DFT results

MACE-MPA-0 (machine-learned potential) run on TiPdCuGa (#216) finished: V/N = 14.6 Å³ per atom
r2SCAN meta-GGA run on Ba2SrZn (P4/mmm) finished: a = 4.186 angstrom, cell parameter along the c axis = 10.74 angstrom, density = 3.774 g/cm^3, mean nearest-neighbour distance = 3.686 angstrom
PET-OMAD-S (machine-learned potential) run on InGa2Al2P5 (Imm2) finished: bulk modulus = 77 GPa
DFT (PBEsol) run on ZrNb2Si2 (#127) finished: bulk modulus = 183 GPa
MEAM (force field) run on L11 PtCu, +3% (11-20) biaxial strain (remark: without LO-TO splitting) finished: highest-frequency Γ mode without LO–TO splitting = 142 1/cm
PET-OMAD-S (machine-learned potential) run on MgCd2Hg2Se5 (Imm2) finished: minimum optical phonon frequency ω_min at the Γ point (imaginary modes negative) = 18.58 1/cm, average κL at room temperature = 0.903 W/(m·K), isotopically pure lattice thermal conductivity κ_pure at room temperature, averaged over x, y and z = 0.909 W/(m·K)
r2SCAN meta-GGA run on RuPdP (F-43m) finished: formation enthalpy = -0.52 eV/atom
PET-MAD-S 1.6+D3(BJ) (machine-learned potential) run on YHBr2 (#194), -2.4% (0001) biaxial strain finished: E(ε) − E(0) = 10.82 meV/atom, mean in-plane stress σ∥ (positive = tensile) = -3.393 GPa
HSE06 hybrid DFT run on Mg2ScAu (P4mm) (remark: doubtful) finished: average Fermi velocity = 7.146 10⁵ m/s
PET-OMAD-S (machine-learned potential) run on TiV2WN4 (#156) finished: formation enthalpy = -1.27 eV/atom
GFN1-xTB (tight binding) run on TlGa2AlAs4 (#121) finished: bulk modulus = 49 GPa
HSE06+D3 run on MgSnO2 (#107) finished: V/N = 16.7 Å³ per atom